At the rev-vdW-DF2 level, the reaction Ir(EtCp)(CO)2* → Ir(EtCp)(CO)* + CO* on Ir(111) precovered with 1.9 (EtCp) per nm² (supercell area of 1.61 nm²) shows a breaking Ir-C bond distance at the TS of 3.37 Å, an abs(ν_imag) at the TS, rigid slab of 135 1/cm, a total net Bader charge of the adsorbed species in the TS geometry of -0.66 e and a ΔZPE‡ (forward) of -0.02 eV.